{"compound": "bare Ir(111) surface", "system": "surface Ir atom (bonded to 9 Ir, and to Mo of the adsorbate; 0.2 Å above the adsorbate-free surface's top heavy atom) beside the adsorbed product of the step MoF6 → MoF5* + F*, coverage 0.98 × 10¹⁴ cm⁻²", "method": "RPBE ΔSCF on r2SCAN+rVV10 geometries", "remark": "its lab check passed, but had no case like this; the product may have lower forms", "core-level Ir 4f7/2 binding energy (from the Fermi level, calibrated to one measured line) [eV]": 60.90, "core-level Ir 4f7/2 binding-energy shift (relative to the substrate's own line) [eV]": 0.09}